Relaxed structures from a DFT study of interstitial H near the interface of SiO2 on 4H-SiC(1-100)

They can include metastable forms and reference structures, such as a clean host or a free molecule. Learned potentials proposed many of the starting structures, and made any amorphous part.

A periodic cell (C160H9O138Si224, charge -1), relaxed in HSE06:
531
Lattice="12.3112 10.0772 0 -12.3112 10.0772 0 -0.1149 0.7693 25.09" pbc="T T T"
Si -4.681 5.17 0.195
Si 4.533 5.279 0.188
C -4.54 7.075 0.21
C 7.771 7.072 0.213
C -7.696 7.195 0.167
C 4.615 7.193 0.168
H -9.268 10.029 0.19
H 3.045 10.026 0.185
Si -4.683 15.245 0.199
Si 4.533 15.359 0.184
Si 1.485 5.295 0.333
C 1.498 7.185 0.254
Si 1.485 15.372 0.328
C 1.498 17.262 0.251
Si -1.557 5.146 0.369
C -1.563 7.038 0.38
Si -1.559 15.222 0.37
C -1.563 17.114 0.379
Si 3.032 2.785 1.135
C -3.154 4.541 1.14
Si -9.247 7.762 1.144
Si -6.138 7.772 1.068
Si 3.065 7.761 1.144
Si 6.173 7.77 1.068
Si 6.104 12.769 1.149
Si 3.034 12.863 1.126
C -3.156 14.618 1.143
C -6.231 14.654 1.064
C 6.081 14.655 1.058
Si -0.01 2.649 1.175
Si -3.119 2.696 1.242
C -0.005 4.535 1.188
C 3.041 4.678 1.197
Si -3.091 7.757 1.214
Si -0.025 7.76 1.197
Si 9.221 7.755 1.214
C -9.261 9.63 1.213
C -0.07 9.639 1.21
C 3.052 9.629 1.208
C -6.137 9.655 1.178
C -3.114 9.653 1.199
C 6.176 9.654 1.175
C 9.2 9.652 1.198
Si -0.01 12.726 1.171
Si -6.209 12.769 1.156
Si -3.122 12.773 1.244
C -0.005 14.613 1.187
C 3.041 14.756 1.192
Si -0.024 17.836 1.197
C -0.069 19.715 1.211
C 1.536 2.086 2.041
Si -7.712 10.28 2.038
Si 4.601 10.28 2.032
C -7.756 12.179 2.015
C 1.539 12.164 2.033
C 4.557 12.179 2.007
C -1.561 2.08 2.085
Si -10.804 10.271 2.057
Si -4.641 10.267 2.108
Si -1.582 10.263 2.111
Si 1.508 10.271 2.052
Si 7.672 10.266 2.104
Si 10.731 10.262 2.112
C -4.674 12.163 2.082
C -1.562 12.157 2.08
C 7.639 12.162 2.076
Si -6.195 5.217 2.882
Si -3.126 5.211 2.926
Si 6.116 5.215 2.887
C -6.156 7.116 2.862
C 3.061 7.136 2.927
C 6.156 7.115 2.862
Si -3.127 15.287 2.929
C 3.06 17.215 2.928
Si -0.023 5.199 2.961
Si 3.052 5.249 2.961
C -3.098 7.106 2.96
C -0.02 7.1 2.952
Si -0.023 15.277 2.96
Si 3.051 15.328 2.957
C -3.097 17.183 2.96
C -0.019 17.177 2.953
Si -1.563 2.701 3.846
Si 1.519 2.704 3.826
C -4.662 4.593 3.807
C -1.579 4.589 3.823
C 1.517 4.594 3.849
C 4.591 4.598 3.814
Si -4.642 7.735 3.823
Si -1.558 7.73 3.847
Si 1.519 7.745 3.832
Si 4.61 7.75 3.791
Si 7.669 7.732 3.822
Si -7.702 7.752 3.793
C -10.805 9.633 3.831
C -7.711 9.639 3.814
C 1.507 9.633 3.825
C 4.602 9.639 3.809
Si -7.737 12.785 3.809
Si -4.658 12.781 3.843
Si -1.563 12.779 3.84
Si 1.522 12.783 3.816
Si 4.577 12.786 3.8
Si 7.657 12.782 3.835
C -4.663 14.669 3.811
C -1.578 14.666 3.823
C 1.518 14.672 3.847
C 4.592 14.677 3.809
Si -1.557 17.806 3.848
Si 1.519 17.822 3.834
C -4.639 9.622 3.858
C -1.57 9.619 3.861
C 7.674 9.62 3.854
C 10.743 9.618 3.864
Si -0.024 0.182 4.732
C -0.022 2.079 4.717
Si -9.258 10.26 4.709
Si -6.184 10.263 4.721
Si -3.102 10.257 4.743
Si -0.024 10.259 4.725
Si 3.054 10.259 4.701
Si 6.129 10.261 4.712
Si 9.208 10.255 4.74
C -9.264 12.155 4.705
C -6.2 12.156 4.7
C -3.105 12.154 4.715
C -0.018 12.157 4.701
C 3.051 12.156 4.697
C 6.117 12.155 4.69
C 9.203 12.153 4.716
Si -4.649 5.225 5.591
Si -1.571 5.221 5.603
Si 1.51 5.222 5.623
Si 4.592 5.223 5.593
C -7.709 7.122 5.576
C -4.641 7.116 5.595
C -1.562 7.111 5.613
C 1.515 7.116 5.609
C 4.602 7.12 5.573
C 7.67 7.112 5.593
Si -4.65 15.297 5.597
Si -1.572 15.299 5.605
Si 1.509 15.302 5.623
Si 4.592 15.303 5.587
C -1.561 17.189 5.615
C 1.516 17.196 5.613
Si -0.029 2.701 6.494
C -3.105 4.591 6.482
C -0.04 4.59 6.5
C 3.054 4.592 6.497
Si -6.176 7.745 6.481
Si -3.1 7.741 6.497
Si -0.027 7.737 6.505
Si 3.062 7.737 6.483
Si 6.135 7.739 6.477
C -9.262 9.627 6.483
C -6.18 9.632 6.487
C -3.094 9.628 6.506
C -0.024 9.624 6.493
C 3.051 9.626 6.474
C 6.134 9.627 6.479
C 9.214 9.625 6.503
Si -9.268 12.779 6.479
Si -6.192 12.776 6.475
Si -3.096 12.777 6.49
Si -0.026 12.78 6.473
Si 3.047 12.78 6.468
Si 6.127 12.779 6.458
Si 9.209 12.779 6.488
C -6.189 14.664 6.473
C -3.104 14.667 6.486
C -0.039 14.671 6.499
C 3.057 14.671 6.494
C 6.123 14.667 6.465
Si -3.102 17.814 6.495
Si -0.027 17.816 6.51
Si 3.062 17.817 6.488
C -0.026 19.704 6.503
C -7.737 12.154 7.343
C -4.643 12.154 7.339
C 1.504 12.152 7.347
C 4.592 12.151 7.319
C 7.664 12.152 7.346
C -1.565 2.08 7.384
C 1.505 2.075 7.37
Si -10.799 10.259 7.383
Si -7.723 10.26 7.367
Si -4.636 10.262 7.378
Si -1.553 10.262 7.394
Si 1.511 10.257 7.371
Si 4.591 10.255 7.35
Si 7.673 10.258 7.369
Si 10.751 10.258 7.395
C -1.544 12.16 7.368
C -6.167 7.115 8.245
C 6.143 7.109 8.24
Si -6.186 15.291 8.248
Si 6.124 15.302 8.234
Si -3.101 5.225 8.264
Si -0.046 5.217 8.286
Si 3.056 5.216 8.286
C -3.098 7.115 8.267
C -0.035 7.109 8.283
C 3.062 7.111 8.262
Si -3.104 15.296 8.273
Si -0.052 15.299 8.289
Si 3.055 15.299 8.282
C -3.102 17.19 8.266
C -0.036 17.192 8.29
C 3.064 17.192 8.271
Si 1.498 2.689 9.149
C -4.654 4.59 9.091
C 1.492 4.579 9.149
Si -7.688 7.736 9.147
Si 1.515 7.734 9.146
Si 4.62 7.724 9.137
Si 7.672 7.737 9.148
C -7.716 9.619 9.127
C -4.626 9.629 9.144
C 1.506 9.622 9.145
C 4.597 9.611 9.111
C 7.679 9.626 9.135
Si -7.734 12.777 9.112
Si -4.632 12.772 9.112
Si 1.492 12.769 9.117
Si 4.595 12.78 9.071
Si 7.662 12.781 9.114
C -4.65 14.666 9.109
C 1.491 14.66 9.144
Si -1.569 2.704 9.167
C -1.584 4.594 9.207
C 4.604 4.59 9.169
Si -4.633 7.748 9.154
Si -1.575 7.74 9.184
C -10.805 9.627 9.159
C -1.545 9.625 9.164
C 10.752 9.624 9.169
Si -1.543 12.782 9.157
C -1.583 14.677 9.216
C 4.61 14.668 9.162
Si -1.585 17.81 9.186
Si 1.516 17.818 9.155
C -6.199 12.148 9.92
C 3.058 12.119 9.897
C 6.109 12.145 9.944
Si -9.248 10.237 10.026
Si 3.062 10.222 9.997
Si -6.174 10.271 10.002
Si -3.084 10.274 10.042
Si 6.128 10.263 9.979
Si 9.213 10.261 10.039
C -9.274 12.133 10.001
C -3.073 12.147 9.95
C 9.19 12.146 10.008
C -0.034 2.082 10.066
Si -0.019 10.26 10.076
C -0.002 12.165 10.087
Si -0.029 20.333 10.073
Si -4.661 5.232 10.839
Si 1.491 5.221 10.917
C -7.646 7.109 10.928
C -4.627 7.125 10.93
C 1.521 7.114 10.916
C 4.659 7.108 10.916
C 7.671 7.128 10.926
Si -4.668 15.296 10.873
Si 1.479 15.307 10.912
C 1.518 17.199 10.93
Si -1.587 5.243 11.019
Si 4.654 5.206 10.982
C -1.591 7.13 10.986
Si -1.618 15.305 11.044
Si 4.648 15.296 10.974
C -1.612 17.205 10.989
Si 3.035 12.772 11.593
C 6.135 9.682 11.738
Si -6.131 12.725 11.686
Si -3.125 12.708 11.745
Si 6.067 12.747 11.698
C 3.033 14.66 11.73
C -3.191 4.553 11.775
C 3.036 4.591 11.752
Si -0.021 7.743 11.802
Si 3.107 7.694 11.758
Si -6.131 7.808 11.828
Si 6.162 7.809 11.808
C -9.233 9.577 11.802
C 3.075 9.567 11.777
C -6.174 9.664 11.758
C -3.065 9.664 11.818
C 9.215 9.678 11.827
Si -9.272 12.786 11.755
Si 9.2 12.751 11.779
C -3.211 14.594 11.815
C 6.208 14.619 11.845
Si -0.042 17.819 11.798
Si 3.114 17.777 11.772
Si -0.041 2.72 11.857
C -0.036 4.62 11.918
Si -3.126 7.811 11.865
C -0.009 9.609 11.872
Si -0.016 12.815 11.904
C -6.108 14.624 11.855
C -0.045 14.714 11.922
Si -3.152 17.877 11.862
C -0.033 19.678 11.87
C -4.637 12.13 12.458
Si 4.591 10.277 12.63
Si -4.636 10.38 12.627
C 1.617 12.125 12.629
C -7.728 12.177 12.572
C 4.513 12.166 12.573
C 7.597 12.187 12.624
C 1.517 2.032 12.68
C -1.586 2.069 12.683
Si -10.761 10.21 12.666
Si 1.57 10.221 12.671
Si -7.693 10.291 12.657
Si 7.644 10.317 12.658
C -1.571 12.144 12.665
Si -1.55 10.28 12.766
Si 10.752 10.278 12.774
O -3.616 4.923 13.131
O 3.26 6.947 13.215
O -3.642 14.803 13.2
O 3.277 16.995 13.222
O -0.04 7.066 13.295
O -0.079 17.165 13.301
Si 3.022 5.344 13.436
O 6.335 7.548 13.435
Si 2.983 15.406 13.432
O -5.918 7.489 13.451
O -3.333 7.546 13.494
Si 7.153 14.515 13.507
O -3.38 17.58 13.482
Si 0.124 5.471 13.611
Si -5.235 14.463 13.589
Si 0.079 15.57 13.605
H -1.616 2.472 13.703
H -1.679 12.542 13.682
O 2.119 12.604 13.911
O 7.307 12.902 13.861
O 1.431 2.499 14.042
H 4.633 9.832 14.037
O -4.685 9.724 14.143
H -7.676 9.834 14.063
Si 3.757 12.853 14.102
O 4.157 4.526 14.242
O 1.609 5.234 14.202
O -10.597 9.728 14.209
O 1.729 9.745 14.212
O 7.621 9.696 14.163
Si -7.552 13.061 14.151
O 1.561 15.32 14.183
Si -4.644 8.113 14.305
Si 7.628 8.061 14.319
O -1.484 9.833 14.348
O 3.999 14.477 14.304
O 10.805 9.824 14.352
O -5.973 13.224 14.424
H -10.206 12.152 14.586
O -0.898 5.079 14.798
O -0.925 15.166 14.802
O -5.46 15.504 14.842
O -5.669 5.105 14.853
O -8.313 12.307 15.368
O 4.177 12.173 15.481
O 2.794 7.79 15.741
Si 1.754 9.036 15.656
O 2.774 17.84 15.738
Si 1.743 19.093 15.65
O -4.652 7.844 15.908
O 7.651 7.859 15.928
Si -1.13 9.434 15.875
Si -1.137 19.513 15.882
O 0.234 8.552 15.954
O 0.222 18.623 15.959
Si -6.167 15.348 16.3
Si -1.012 4.701 16.361
O -7.249 6.448 16.419
O 5.106 6.515 16.424
Si -1.007 14.774 16.365
Si 6.082 15.264 16.359
O -1.335 3.121 16.477
O -1.322 13.192 16.467
O -2.352 8.7 16.604
O -2.357 18.788 16.62
O -10.041 10.131 16.716
Si -8.321 7.575 16.802
Si 3.997 7.592 16.818
O 2.258 10.132 16.753
O -0.809 10.719 16.785
O 11.513 10.726 16.774
Si -8.193 13.029 16.827
O -6.908 13.983 16.808
Si 4.162 12.951 16.899
O 5.445 13.9 16.948
O -2.247 5.473 17.038
O -7.688 9.082 17.027
O 2.898 3.964 17.101
O 4.613 9.096 17.091
O 2.915 13.967 17.063
O -2.23 15.543 17.065
O 0.378 4.973 17.182
Si -3.808 8.375 17.219
Si 8.499 8.38 17.234
O 0.408 15.028 17.155
O -4.941 5.304 17.278
O -4.948 15.341 17.329
Si -0.624 2.059 17.461
Si -0.632 12.129 17.467
O 0.923 2.467 17.681
Si -8.712 10.214 17.653
Si 3.563 10.197 17.72
O 0.915 12.526 17.708
Si 1.484 3.98 17.848
O -8.153 11.73 17.808
Si 1.506 14.027 17.827
O 4.134 11.701 17.934
Si -3.547 5.559 17.991
O -4.527 9.659 17.965
O 7.774 9.662 17.973
Si -3.542 15.629 18.009
O 3.276 7.152 18.208
O 3.284 17.254 18.209
O -3.648 7.166 18.325
O -3.648 17.241 18.33
O -1.256 2.143 18.938
O -1.281 12.228 18.935
O -3.444 4.389 19.131
O -9.072 9.681 19.144
O 3.178 9.634 19.192
O -3.418 14.471 19.159
O 1.772 4.348 19.39
O 1.814 14.422 19.363
Si -8.962 8.104 19.534
Si 3.334 8.055 19.55
Si -4.293 10.229 19.498
Si 8.002 10.23 19.506
O -2.726 9.816 19.646
O 9.572 9.824 19.653
O -4.424 11.89 19.779
O 7.869 11.892 19.779
O -7.504 7.84 20.162
O 4.804 7.813 20.162
Si -3.759 13.354 20.313
Si 8.539 13.358 20.3
O -0.611 8.201 20.368
O 2.076 17.804 20.429
O -0.621 18.282 20.363
Si -1.044 2.189 20.539
O 2.079 7.638 20.453
O -5.299 9.348 20.475
O 6.999 9.343 20.479
Si -1.037 12.273 20.533
Si -1.639 9.409 20.764
Si -1.653 19.484 20.767
Si 1.188 4.365 20.892
Si 1.214 14.45 20.861
O 0.173 3.117 21.042
O 0.183 13.213 21.007
O 0.437 15.87 21.03
O -2.425 2.828 21.078
O 0.391 5.772 21.074
Si 0.617 7.377 21.075
Si -6.204 8.107 21.076
Si 6.101 8.094 21.075
O -0.784 10.76 21.063
O 11.511 10.755 21.075
O -2.415 12.9 21.097
Si 0.628 17.479 21.056
O -5.39 6.709 21.248
O 6.925 6.702 21.252
O -4.541 14.282 21.432
O 7.768 14.293 21.421
O 2.432 14.245 21.945
O 2.423 4.162 21.957
O -2.624 8.995 21.968
O 9.675 8.985 21.968
Si -4.522 5.674 22.162
Si -4.523 15.743 22.168
O -3.081 6.448 22.351
O -3.081 16.515 22.358
O -6.816 8.374 22.541
O 5.489 8.361 22.541
O 0.64 7.916 22.584
O 0.645 17.994 22.575
Si -2.933 7.903 23.083
O -9.368 8.986 23.142
O 2.941 8.986 23.143
Si -2.936 17.973 23.086
Si 2.739 4.517 23.506
Si 2.741 14.598 23.497
Si -7.831 8.944 23.635
Si 4.479 8.939 23.634
O -4.997 5.485 23.715
Si 1.413 8.802 23.667
O -11.541 10.309 23.707
O 0.768 10.31 23.707
O -5.001 15.559 23.72
Si 1.414 18.878 23.663
O 4.09 5.424 23.768
O -7.342 10.507 23.765
O 4.974 10.501 23.76
O 4.09 15.507 23.762
O 1.457 5.428 23.924
O -4.303 8.246 23.929
O 8.007 8.242 23.932
O -1.817 10.949 23.918
O 10.498 10.947 23.918
O -4.661 10.98 23.885
O 7.655 10.979 23.883
O 1.456 15.505 23.918
H -1.622 5.503 24.047
H -1.625 15.577 24.049
O -1.66 8.114 24.065
O -1.66 18.189 24.064
Si -0.325 1.039 24.588
O 2.858 3.27 24.577
Si -0.328 11.117 24.587
Si -6.134 11.2 24.58
Si 6.181 11.197 24.576
Si -3.24 11.286 24.627
Si 9.076 11.284 24.626
O 2.862 13.35 24.568
O -0.09 2.655 24.786
O -0.091 12.733 24.782
O -6.346 12.806 24.767
O 5.969 12.804 24.761
O -3.23 12.905 24.834
O 9.088 12.904 24.833
